crystal, symmetry, case, functional, remark, ΔE_sub [eV]
Zr6AlC4, P21/m, "Pb substitutional on Al (Pb_Al), substitution level 1/4", BLYP, doubtful: it includes the strain energy of another functional's geometry, 0.76
RhPCl2, -, "As substitutional on P (As_P) in a sheet, substitution level 1/9", MS1, doubtful: it includes the strain energy of another functional's geometry, 0.43
La4PdAg3, P4/mmm, "Li substitutional on Ag (Li_Ag) (14-fold site), substitution level 1/12", r2SCAN, -, 0.58
Ag2CdGeS4, Pmn21, "Sn substitutional on Ge (Sn_Ge), substitution level 1/4", r2SCAN+rVV10, -, -0.04
Cu2HfS2Se, P-1, "P substitutional on Se (P_Se), substitution level 1/4", HSE06, doubtful: it includes the strain energy of another functional's geometry, 1.59
SnSi3Ge4, Fmm2, "In substitutional on Sn (In_Sn), substitution level 1/4", HSE06, doubtful: the cell isn't fully relaxed, 0.71
SrSn4, C2/c, "Pb substitutional on Sn (Pb_Sn) (11-fold site), substitution level 1/24", PBEsol, -, 0.12
wurtzite-stannite Cu2HgSiS4, -, "Ca substitutional on Cu (Ca_Cu), substitution level 1/8", PET-OMat-S (machine-learned potential), -, -2.29
NpTe, Fm-3m, "Br substituting for Te, 1 in 16", PBEsol, -, 0.24
Sc4Al3N7, Cm, "C substituting for N (site 4 of 7), 1 in 21", MACE-MPA-0 (machine-learned potential), -, 3.39
Ba4In2O, I41/amd, "Bi substitutional on In (Bi_In), substitution level 1/8", HSE06, -, -0.91
MgSc3N, P1, "S substitutional on N (S_N) (site 2 of 2), substitution level 1/6", PBEsol, -, 0.63
Sr2ZrAlO6, Fm-3m, "W substituting for Zr, 1 in 4", r2SCAN, doubtful, -1.23
Mg3MoO6, R3, "Li substitutional on Mg (Li_Mg) (site 1 of 3), substitution level 1/21", MS-B86bl, doubtful: it includes the strain energy of another functional's geometry, 3.25
Cd3SnSe4, I-42m, "Pb substituting for Sn, 1 in 4", LDA, doubtful: it includes the strain energy of another functional's geometry, -0.32
TiSn2S2Se4, P-3m1, "Cl substitutional on Se (Cl_Se) (next to 3 Ti), substitution level 1/16", LDA, doubtful: it includes the strain energy of another functional's geometry, -1.13